We ran PET-MAD-S 1.6+D3(BJ) (machine-learned potential) on the (11-20) surface of AlBAsSb (R3m) (5.8 Å film) and found that its surface energy σ is 1.07 J/m².

We ran PBE on the ordered AlAs₀.₇₅Sb₀.₂₅(11-20) surface (R3m, no. 160) (film thickness 10.4 Å) and found that its surface energy σ is 0.60 J/m².

When the thenardite-type Ag₂SO₄(001) surface (film thickness 15.3 Å) is calculated with LDA (remark: doubtful: it includes the strain energy of another functional's geometry), the surface energy σ is 0.67 J/m².

When the CuSi₂P₃(11-20) surface (P3m1, no. 156) (film thickness 7.5 Å) is calculated with RPBE+D3 (remark: doubtful: it includes the strain energy of another functional's geometry), the surface energy σ is 0.79 J/m².

We ran r2SCAN on the ordered Ta₀.₅Nb₀.₅C(010) surface (C2/m, no. 12) (film thickness 4.7 Å) (remark: doubtful: it includes the strain energy of another functional's geometry) and found that its surface energy σ is 3.51 J/m².

We ran WC on the CsSrBr₃(001) surface (Pnma, no. 62) (film thickness 16.2 Å) (remark: doubtful: it includes the strain energy of another functional's geometry) and found that its surface energy σ is 0.26 J/m².

When the PtNiAl₃(11-20) surface (P3m1, no. 156) (film thickness 4.1 Å) is calculated with LDA (remark: doubtful: it includes the strain energy of another functional's geometry), the surface energy σ is 1.79 J/m².

When the (100) surface of tetragonal CsO2 (I4/mmm) (8.9 Å film) is calculated with optB86b-vdW (remark: doubtful: it includes the strain energy of another functional's geometry), the surface energy σ is 0.31 J/m².

When the (010) surface of WMo (Cmmm) (11.1 Å film) is calculated with PBEsol, the surface energy σ is 3.33 J/m².

When the SiC(100) surface (Pmma, no. 51) (film thickness 9.0 Å) is calculated with Tersoff (force field), the surface energy σ is 0.84 J/m². In the lab, SiC (phase not stated) shows a mean surface energy of 2.8 J/m² (ceramic).

When the WSiC₂(11-20) surface (P3m1, no. 156) (film thickness 6.2 Å) is calculated with PBE (remark: doubtful: it includes the strain energy of another functional's geometry), the surface energy σ is 2.04 J/m².

We ran PBE on the InGaNAs(11-20) surface (P3m1, no. 156) (film thickness 3.7 Å) and found that its surface energy σ is -0.13 J/m².

When the ordered Mg₀.₂Zn₀.₈O(100) surface (C2/m, no. 12) (film thickness 4.3 Å) is calculated with SevenNet-0 (machine-learned potential), the surface energy σ is 1.55 J/m².

We ran r²SCAN+D3(BJ) on the ordered Hg₀.₂₅Mg₀.₇₅S₀.₅Se₀.₅(11-20) surface (P3m1, no. 156) (film thickness 10.4 Å) (remark: doubtful: it includes the strain energy of another functional's geometry) and found that its surface energy σ is 0.58 J/m².

We ran PBEsol on the delafossite AgInO₂(11-20) surface (R-3m, no. 166) (film thickness 8.2 Å) and found that its surface energy σ is 0.96 J/m².

We ran MACE-MPA-0 (machine-learned potential) on the ZnGeN₂(010) surface (P2₁/c, no. 14) (film thickness 9.6 Å) and found that its surface energy σ is 1.28 J/m².

When the Ga₂AlAs₂Sb(11-20) surface (P3m1, no. 156) (film thickness 10.3 Å) is calculated with r2SCAN, the surface energy σ is 0.64 J/m².

We ran r2SCAN on the Zr₂AlN(10-10) surface (P6₃/mmc, no. 194) (film thickness 14.1 Å) (remark: doubtful: it includes the strain energy of another functional's geometry) and found that its surface energy σ is 2.34 J/m².

We ran PET-OMat-S (machine-learned potential) on the MnCo₂Ge(110) surface (Fm-3m, no. 225) (film thickness 8.0 Å) and found that its surface energy σ is 1.89 J/m².

When the B19 WIr(001) surface (film thickness 9.7 Å) is calculated with r2SCAN (remark: doubtful: it includes the strain energy of another functional's geometry), the surface energy σ is 2.70 J/m².

We ran PBEsol on the Pb₃Se₂Te(001) surface (Immm, no. 71) (film thickness 13.2 Å) and found that its surface energy σ is 0.39 J/m².

We ran r2SCAN on the (11-20) surface of wurtzite MgO (P63mc) (6.6 Å film) and found that its surface energy σ is 1.55 J/m². In the lab, MgO (Fm-3m) shows a surface energy of 1.2 J/m² (single crystal, solid-vapour).

When the (110) surface of NiSi2 (Fm-3m) (11.5 Å film) is calculated with PBE (remark: doubtful: it includes the strain energy of another functional's geometry), the surface energy σ is 1.11 J/m².

We ran PBEsol on the Pt₂Ni(0001) surface (P-3m1, no. 164) (film thickness 19.4 Å) and found that its surface energy σ is 1.42 J/m².

We ran SevenNet-0 (machine-learned potential) on the MgV₂O₆(010) surface (C2/m, no. 12) (film thickness 3.5 Å) and found that its surface energy σ is 0.31 J/m².

When the GaBO₂S(010) surface (Ima2, no. 46) (film thickness 18.0 Å) is calculated with PBE (remark: doubtful: it includes the strain energy of another functional's geometry), the surface energy σ is 0.37 J/m².

We ran PBE on the (110) surface of zinc-blende GaAs (F-43m) (10.2 Å film) and found that its surface energy σ is 0.58 J/m². Experiment gives it a surface energy of 0.76 J/m² ((110) face, fracture surface energy).

We ran PET-OMAD-S (machine-learned potential) on the SrSnO₂(010) surface (P2₁/m, no. 11) (film thickness 6.6 Å) and found that its surface energy σ is 0.53 J/m².

We ran PW91 on the ordered In₀.₅Al₀.₅As₀.₅Sb₀.₅(11-20) surface (R3m, no. 160) (film thickness 6.5 Å) (remark: doubtful: it includes the strain energy of another functional's geometry) and found that its surface energy σ is 0.45 J/m².

We ran PBE on the Li₄AgCuSb₂(11-20) surface (R3m, no. 160) (film thickness 11.5 Å) and found that its surface energy σ is 0.47 J/m².

When the (110) surface of MnFeNi (I4mm) (6.9 Å film) is calculated with r²SCAN+rVV10 (remark: not the ground state; doubtful: it includes the strain energy of another functional's geometry), the surface energy σ is 2.26 J/m².

When the (010) surface of marcasite-type FeP2 (Pnnm) (8.5 Å film) is calculated with PW91 (remark: doubtful: it includes the strain energy of another functional's geometry), the surface energy σ is 1.70 J/m².